Simulation summary

WC run on MgBe₂Sb₂ (No. 164) finished: electronic density of states near the Fermi level (within about 0.2 eV) = 0.078 states/eV per atom
AM05 run on Sc₄MgAg (No. 123) finished: electronic density of states near the Fermi level (within about 0.2 eV) = 1.873 states/eV per atom